DFT results

Compound & System & Theory & Remark & Lowest segregation energy E$_{seg}$,min with respect to the most stable solute site in bulk Ir (negative if bound) [eV] \\
\hline
Al at the Σ9 symmetric tilt GB in fcc Ir with boundary plane (221) and tilt axis [1$\bar{1}$0] & 1.13 solute atoms/nm² & RPBE & the same calculation in r2SCAN missed its lab check & -0.13 \\